Simulation summary

Si dangling bond bonded to two C atoms and one N atom near the interface between nitrided SiO2 and 4H-SiC(11-20), 0.6 Å into the 4H-SiC from interface 1, total charge +1, reaction: Si-H + H on an anion → bare Si + H2 by r2SCAN (remark: one path at one site in one model; the same calculation in HSE06 missed its lab check) → Ea,fwd 2.00 eV, energy of the transition state relative to the final state 0.34 eV, energy difference between final and initial states, E_f − Ei 1.66 eV
vacant O site near the interface of SiO2 on the (001) surface of Si0.75Ge0.25 strained to Si, 0.9 Å into the Si0.75Ge0.25 from interface 1, total charge 0, reaction: Si-Si + H2 → Si-H + H-Si by RPBE (remark: one path at one site in one model; the reactants have a lower arrangement; not checked against measurements) → Ea,fwd 1.47 eV, energy difference between final and initial states, E_f − Ei -0.28 eV
Si dangling bond bonded to two O atoms and one Si atom near the interface between SiO2 and Si(110), 1.4 Å into the amorphous SiO2 from interface 1, total charge 0, reaction: Si-H → H in one of that atom's back bonds by HISS (remark: one path at one site in one model; the bonds that change differ from those named; a lower spin state wasn't relaxed; the same calculation in HSE06 missed its lab check) → Ea,fwd 2.91 eV, energy of the transition state relative to the final state 0.98 eV